Computed values

We ran r²SCAN+rVV10 on a T-phase (P4mm) PbTiO3 (001) layer between two grounded Fe (001) contacts (17 cation-containing layers, TiO2 facing the electrodes, body-centred cubic Fe strained into registry with the film, atomically abrupt, monodomain) (remark: not checked against measurements; carriers spilled into the film in r2SCAN+rVV10, so barriers and fields reflect a pinned band edge, not the interface) and found that its out-of-plane polarization in the film's middle as a share of the bulk's is 91 %.

When a hexagonal wurtzite Zn0.67Mg0.33O(0001) slab between the Zr-terminated (111) surfaces of two ZrN electrodes shorted together (8 cation layers thick, ordered alloy with zigzag minority-cation chains, rock-salt ZrN strained to match the film, single domain) is calculated with r²SCAN+rVV10 (remark: not checked against measurements; an interface reacted; carriers spilled into the film in r2SCAN+rVV10, so barriers and fields reflect a pinned band edge, not the interface), the out-of-plane polarization in the film's middle as a share of the bulk's is 96 %.

When a hexagonal wurtzite Ga0.67Sc0.33N(0001) slab between the Ti-terminated (111) surfaces of two TiC electrodes shorted together (8 cation layers thick, ordered alloy with zigzag minority-cation chains, rock-salt TiC strained to match the film, single domain) is calculated with r²SCAN+rVV10 (remark: not checked against measurements; the electrode is strained by up to 6.3%; an interface reacted), the out-of-plane polarization in the film's middle as a share of the bulk's is 99 %.

We ran r²SCAN+rVV10 on a shorted capacitor of polar (Pca21) HfO2 (111) between Co(0001) electrodes (6 cation planes thick, hcp Co strained to fit the film, abrupt single-domain model, polarization counted from cubic fluorite) (remark: not checked against measurements; an electrode reconstructed) and found that its out-of-plane polarization in the film's middle as a share of the bulk's is 105 %.

When a T-phase (P4mm) BaTiO3 (001) layer between two grounded Cr (001) contacts (16 cation planes thick, ending in TiO2 below and BaO above, bcc Cr strained to fit the film, abrupt single-domain model, polarized away from the top interface) is calculated with r²SCAN+rVV10 (remark: not checked against measurements; carriers spilled into the film in r2SCAN+rVV10, so barriers and fields reflect a pinned band edge, not the interface), the out-of-plane polarization in the film's middle as a share of the bulk's is 107 %.

When a hexagonal wurtzite Al0.67Sc0.33N(0001) slab between the Ti-terminated (111) surfaces of two TiN electrodes shorted together (8 cation planes thick, ordered alloy with zigzag chains of the rarer cation, rock-salt TiN strained to fit the film, single domain, with Y in place of all the outermost cations at its top interface, polarized away from the top interface) is calculated with r²SCAN+rVV10 (remark: not checked against measurements; the electrode is strained by up to 5.6%; carriers spilled into the film in r2SCAN+rVV10, so barriers and fields reflect a pinned band edge, not the interface), the out-of-plane polarization in the film's middle as a share of the bulk's is 111 %.

When a short-circuited Mo(110)/ZrO2(001)/Mo(110) capacitor with a polar Pca2_1 film (8 cation planes thick, bcc Mo strained to fit the film, abrupt single-domain model, polarization counted from cubic fluorite, with 1/2 F added for each outermost cation at its top interface, polarized toward the top interface) is calculated with r²SCAN+rVV10 (remark: not checked against measurements), the out-of-plane polarization in the film's middle as a share of the bulk's is 101 %.

When a HfN/Hf0.5Zr0.5O2/HfN capacitor (polar Pca2_1 (001) film, (110) electrodes, short-circuited) (d = 8 cation planes, ordered cation sublattice, B1-phase HfN strained to be commensurate with the film, one domain, abrupt junctions, P referred to the cubic fluorite parent phase) is calculated with r²SCAN+rVV10 (remark: not checked against measurements; the electrode is strained by up to 5.1%), the out-of-plane polarization in the film's middle as a share of the bulk's is 92 %.

When a wurtzite Al0.86Sc0.14N(0001) film sandwiched between two Al(111) electrodes under short-circuit boundary conditions (8-cation-layer monodomain film, zigzag-chain ordering of the minority cation, abrupt interfaces, face-centered cubic aluminum strained to match) is calculated with r²SCAN+rVV10 (remark: not checked against measurements; an electrode reconstructed), the out-of-plane polarization in the film's middle as a share of the bulk's is 101 %.

We ran r²SCAN+rVV10 on a wurtzite-phase Al0.86Sc0.14N (0001) layer between two grounded N-terminated MoN (0001) contacts (8 cation layers, cation-ordered alloy with the minority species in zigzag chains, NiAs-structured MoN strained into lattice match with the film, sharp-interface monodomain model) (remark: not checked against measurements; an electrode reconstructed) and found that its out-of-plane polarization in the film's middle as a share of the bulk's is 102 %.

When a shorted capacitor of polar (Pca21) HfO2 (001) between Mo(110) electrodes (8 cation planes thick, bcc Mo strained to fit the film, abrupt single-domain model, polarization counted from cubic fluorite, with 1/2 N added for each outermost cation at its top interface, polarized toward the top interface) is calculated with r²SCAN+rVV10 (remark: not checked against measurements), the out-of-plane polarization in the film's middle as a share of the bulk's is 99 %.